Simulation summary

Crystal & Symmetry & Method & Formation energy [eV/atom] \\
\hline
BiSbTe3 & R3m & r2SCAN+D4 & -0.20 \\
Pd5Be4Zn & P4/mmm & DFT (r2SCAN) & -0.58 \\
Sm2Mo2C3 & C2/m & DFT (r2SCAN) & -0.37 \\
Sc9Al3N2 & P-3m1 & DFT (r2SCAN) & -0.90 \\